Calculated properties

* Li3AlTe3 in C222_1: r²SCAN+rVV10 density 3.83 g/cm³, energy above competing phases 52 meV/atom, cohesive energy 3.23 eV/atom